Zn2CdSnO4 (space group Imm2) | HSE06 | calculated band-gap energy 1.54 eV
Li2CdGeSe3Te (space group Cm) | HSE06 | calculated band-gap energy 1.96 eV
C20H14F4O4 (space group P-1), at 2 GPa | rVV10 | lowest optical phonon frequency at Γ (imaginary shown as negative) 43.72 1/cm
Cs2RbKCd4P4 (space group C2/m), +1% biaxial strain in the (010) plane | PET-OMat-S (machine-learned potential) | V/N 32.4 Å^3/atom
RuTi2O6 (space group P312) | r²SCAN | lattice constant a 4.928 angstrom | length of lattice vector c 4.423 angstrom | mass density 5.228 g/cm3 | average nearest-neighbor distance ⟨dNN⟩ 1.969 angstrom | shortest Ru–neighbor distance in the first coordination shell 1.985 angstrom | maximum first-shell Ru–neighbour separation r_max 1.985 angstrom
rutile-type WO2, under biaxial strain of -1% in the (100) plane | r²SCAN | length of lattice vector c 2.659 angstrom | mass density 10.86 g/cm3 | average nearest-neighbor distance ⟨dNN⟩ 1.967 angstrom | shortest W–neighbor distance in the first coordination shell 1.967 angstrom | maximum first-shell W–neighbour separation r_max 2.047 angstrom | εzz (z normal to the (100) plane) 1.105 %; vs observed: unstrained WO2 (monoclinic, P21/c): density = 10.8 g/cm³ (298 K)
Y2S3 (space group Fddd), under biaxial strain of -2% in the (001) plane | GGA-PBEsol | me* 0.40 m_0
Ti3S4Te2 (space group C2/m) | rVV10 | calculated band-gap energy 0.00 eV
Mo3VSe8 (space group Pmm2) | rVV10 | V/N 21.1 Å^3/atom
ordered AgSr0.5Ca0.5MgSiN3 (space group C2) | HSE06 | calculated lowest direct bandgap 2.695 eV | hole conductivity effective mass (directional harmonic mean) 1.326 m_0
Zn2VSe4 (space group I-4), under biaxial strain of +2.4% in the (001) plane | PET-OMat-S (machine-learned potential) | E_strained − E_unstrained 3.921 meV per atom | mean in-plane stress σ∥ (positive = tensile) 1.028 GPa
Ag3Pd5 (space group C2/m), C2/m order with 54% unlike pairs | MACE-MPA-0 (machine-learned potential) | heat of formation -0.02 eV/atom